Formula  Symmetry  System  Method  Mean atomic volume [A^3/atom]
orthorhombic Al4NAs3  Amm2  (010) in-plane biaxial strain of +3%  PBEsol  20
rhombohedral ordered CaHg0.5Zn0.5S2  R3m  -  HSE06  27
rhombohedral HgCd2S2Se  R3m  -  optB88-vdW  27
monoclinic ordered In0.75Al0.25P  Pm  -  PBEsol  24
triclinic TaAsP  P-1  -  r2SCAN  17
tetragonal ordered K0.5Rb1.5PtH2  P-4m2  -  PET-MAD-S 1.6 (machine-learned potential)  25
Zr6AlC  R-3  -  HSE06  20
CsCl3  R-3m  -  r2SCAN+rVV10+SOC  31
rhombohedral Co3NiGeSi3  R3  -  PET-OMat-S (machine-learned potential)  11
LaAu4  I4/mmm  -  PBEsol  21
RhZnAl4  I41/amd  -  r2SCAN  17
L12 NbRu3  Pm-3m  +1% uniaxial strain along [001]  LDA  14
rhombohedral HgIn4As4S  R3m  -  SevenNet-l3i5+D3(BJ) (machine-learned potential)  28
monoclinic GaSeI  C2/m  -  HSE06+D3(BJ)  30
tetragonal MgTaRh2  P4/mmm  -  TPSS  16
RbH2SeI  Pmma  -  r2SCAN+D3(BJ)-ATM  32